First-principles data

We ran r2SCAN with HSE06 band edges on a Sc-on-Al antisite defect (Sc_Al) in Al₄Sc₂Sr₆O₁₅ (C2, no. 5) (4c site (0.19, 0.04, 0.76), most favorable growth conditions for this defect) (remark: further charges may be stable) and found that its defect formation energy with E_F halfway between the VBM and CBM is 0.91 eV. When Mn on the Ti site (Mn_Ti) in Ti₃PbO₇ (P2₁/m, no. 11) (2e (0.55, 0.25, 0.9), under optimal growth conditions for forming this defect) is calculated with r2SCAN with HSE06 band edges (remark: further charges may be stable), the defect formation energy with E_F halfway between the VBM and CBM is 0.25 eV. When Cl on O's site in InGeO3 (P-31m) (in the growth that favours it most) is calculated with r2SCAN with HSE06 band edges, the defect formation energy with E_F halfway between the VBM and CBM is 0.42 eV. When Tm on the Mg site (Tm_Mg) in TiMg₄N₄ (P-1, no. 2) (Wyckoff 2i, x = 0.25, y = 0.74, z = 0.5, growth conditions giving the defect its lowest formation energy) is calculated with r2SCAN with HSE06 band edges (remark: further charges may be stable), the defect formation energy with E_F halfway between the VBM and CBM is -0.13 eV. When Mn on the Zn site (Mn_Zn) in ordered Cd₀.₅Zn₀.₅Te (Cm, no. 8) (2a site at x = 0.49, y = 0, z = 0.49, growth conditions giving the lowest defect formation energy) is calculated with r2SCAN+rVV10 with HSE06 band edges, the defect formation energy with E_F halfway between the VBM and CBM is 0.00 eV. We ran r2SCAN with HSE06 band edges on Nb on the Sn site (Nb_Sn) in pyrite-type tin(IV) oxide (under the most favorable growth conditions for the defect) (remark: further charges may be stable) and found that its defect formation energy with E_F halfway between the VBM and CBM is -1.10 eV. When interstitial Nb (Nbᵢ) in fergusonite yttrium orthoniobate (C2/c, no. 15) (under the most favorable growth conditions for the defect) is calculated with r2SCAN with HSE06 band edges, the defect formation energy with E_F halfway between the VBM and CBM is 0.85 eV. We ran r2SCAN with HSE06 band edges on O vacancy in ZnZrNb2O8 (P2) (site 2e at 0.28 0.8 0.81, in the growth that favours it most) (remark: further charges may be stable) and found that its defect formation energy with E_F halfway between the VBM and CBM is -0.68 eV. We ran r2SCAN with HSE06 band edges on La on the Ba site (La_Ba) in K2NiF4-type dibarium stannate (under the most favorable growth conditions for the defect) (remark: further charges may be stable) and found that its defect formation energy with E_F halfway between the VBM and CBM is -0.30 eV. When a Mg-on-Ag antisite defect (Mg_Ag) in MgAg₂GeO₄ (I-4, no. 82) (lattice site 2a (0 0 0), host decomposition products as atomic reservoirs) is calculated with r2SCAN with HSE06 band edges (remark: further charges may be stable), the defect formation energy with E_F halfway between the VBM and CBM is 0.52 eV. We ran r2SCAN with HSE06 band edges on Al on the Si site (Al_Si) in dimagnesium silicate (P-3m1, no. 164) (under the most favorable growth conditions for the defect) (remark: further charges may be stable) and found that its defect formation energy with E_F halfway between the VBM and CBM is 0.64 eV. When Tb on the Ba site (Tb_Ba) in barium metaantimonate (P-31m, no. 162) (under the most favorable growth conditions for the defect) is calculated with r2SCAN with HSE06 band edges (remark: further charges may be stable), the defect formation energy with E_F halfway between the VBM and CBM is 0.68 eV. When Gd on the Bi site (Gd_Bi) in Cr₂BiAgO₈ (I-4, no. 82) (at the chemical potentials of the host's decomposition phases) is calculated with r2SCAN with HSE06 band edges (remark: further charges may be stable; By its imaginary polar vibration the perfect crystal would distort at 0 K, and these numbers are for the undistorted form), the defect formation energy with E_F halfway between the VBM and CBM is 0.09 eV. We ran r2SCAN with HSE06 band edges on N on O's site in BaAgP3O9 (P212121) (site 4a at 0.08 0.4 0.77, in the growth that favours it most) (remark: further charges may be stable) and found that its defect formation energy with E_F halfway between the VBM and CBM is 1.86 eV. We ran r2SCAN with HSE06 band edges on O on N's site in Ba2CaC6O6N6 (R-3) (in equilibrium with the phases into which the crystal would decompose) and found that its defect formation energy with E_F halfway between the VBM and CBM is 1.58 eV. When Li on Mg's site in MgGaF5 (C2221) (in the growth that favours it most) is calculated with r2SCAN with HSE06 band edges (remark: further charges may be stable), the defect formation energy with E_F halfway between the VBM and CBM is -0.24 eV. When Zr on the Sc site (Zr_Sc) in pyrochlore-type scandium pyrosilicate (under the most favorable growth conditions for the defect) is calculated with r2SCAN with HSE06 band edges, the defect formation energy with E_F halfway between the VBM and CBM is -0.21 eV. When vanadium on the Ca site in ordered Sr₀.₇₅Ca₀.₂₅O (Cmmm, no. 65) (under the most favorable growth conditions for the defect) is calculated with r2SCAN with HSE06 band edges, the defect formation energy with E_F halfway between the VBM and CBM is 0.43 eV. When Mn on In's site in AgInSeS (Cc) (in the growth that favours it most) is calculated with r2SCAN+rVV10 with HSE06 band edges (remark: further charges may be stable), the defect formation energy with E_F halfway between the VBM and CBM is 0.71 eV. When N on the O site (N_O) in tetragonal hafnium(IV) oxide (under the most favorable growth conditions for the defect) is calculated with r2SCAN with HSE06 band edges (remark: further charges may be stable), the defect formation energy with E_F halfway between the VBM and CBM is 1.19 eV. We ran r2SCAN with HSE06 band edges on S on N's site in ZnGaON (Pca21) (in equilibrium with the phases into which the crystal would decompose) and found that its defect formation energy with E_F halfway between the VBM and CBM is 0.82 eV. We ran r2SCAN with HSE06 band edges on F on the O site (F_O) in trilithium niobate (P2/c, no. 13) (4g site at (0.26, 0.14, 0.02), under growth conditions most favorable to the defect) and found that its defect formation energy with E_F halfway between the VBM and CBM is -0.48 eV. We ran r2SCAN with HSE06 band edges on interstitial Ca in Ca2Al2O5 (Fmmm) (in the growth that favours it most) (remark: further charges may be stable) and found that its defect formation energy with E_F halfway between the VBM and CBM is 0.61 eV. When interstitial Ga (Gaᵢ) in ordered Ga₀.₇₅Al₀.₂₅N (Cm, no. 8) (under the most favorable growth conditions for the defect) is calculated with r2SCAN with HSE06 band edges, the defect formation energy with E_F halfway between the VBM and CBM is 5.94 eV. We ran r2SCAN with HSE06 band edges on Ti on the Nb site (Ti_Nb) in barium zinc niobium oxide (P-3m1, no. 164) (under the most favorable growth conditions for the defect) and found that its defect formation energy with E_F halfway between the VBM and CBM is -0.07 eV. We ran r2SCAN with HSE06 band edges on Mn on the Ga site (Mn_Ga) in Ga₂₇As₂₆N (P1, no. 1) (1a site at x = 0.7, y = 0.38, z = 0.38, growth conditions giving the lowest defect formation energy) (remark: further charges may be stable) and found that its defect formation energy with E_F halfway between the VBM and CBM is 0.24 eV. When Nb on the Hf site (Nb_Hf) in ordered Hf₀.₇₅Ti₀.₂₅O₂ (I-42m, no. 121) (Wyckoff 4d, x = 0, y = 0.5, z = 0.25, most favourable chemical potentials for this defect) is calculated with r2SCAN with HSE06 band edges (remark: further charges may be stable), the defect formation energy with E_F halfway between the VBM and CBM is -0.91 eV. When vanadium on the Te site in BaTe₄O₉ (C2/c, no. 15) (8f (0.11, 0.17, 0.28), growth conditions giving the lowest defect formation energy) is calculated with r2SCAN with HSE06 band edges, the defect formation energy with E_F halfway between the VBM and CBM is 1.26 eV. When Fe on the Cu site (Fe_Cu) in Cu₂SrO₄ (I4₁/a, no. 88) (at the chemical potentials of the host's decomposition phases) is calculated with r2SCAN with HSE06 band edges (remark: further charges may be stable), the defect formation energy with E_F halfway between the VBM and CBM is 0.16 eV. We ran r2SCAN with HSE06 band edges on S on N's site in Sr7GeN6 (Pbcn) (site 8d at 0.17 0.09 1.0, in equilibrium with the phases into which the crystal would decompose) (remark: further charges may be stable) and found that its defect formation energy with E_F halfway between the VBM and CBM is 0.51 eV. When Co on the vanadium site (Co_V) in V₄Bi₆CaO₂₀ (P-1, no. 2) (Wyckoff 2i, x = 0.34, y = 0.38, z = 0.25, growth conditions giving the defect its lowest formation energy) is calculated with r2SCAN with HSE06 band edges, the defect formation energy with E_F halfway between the VBM and CBM is 1.48 eV. When Mn on Zn's site in defect chalcopyrite ZnGa2Se4 (I-4) (in the growth that favours it most) is calculated with r2SCAN with HSE06 band edges (remark: further charges may be stable), the defect formation energy with E_F halfway between the VBM and CBM is 0.01 eV.